Calculated properties

Task: estimate the HSE06 result for monoclinic Na2ZrS3 (space group C2/m, no. 12).
Answer: calculated minimum direct band gap 2.89 eV and crystallographic density Dx 3.07 g/cc

Q: What does HSE06 give for monoclinic calcium ferrite (CaFe2O4) (space group P21, no. 4)?
A: The calculated minimum direct band gap is 4.62 eV, the crystallographic density Dx is 3.61 g/cc and the decomposition energy (negative if stable) is 6 meV atom⁻¹.
When CaFe2O4 (Pnma) is measured, the band gap is 1.9 eV (p-type) and the density is 4.68 g/cm³.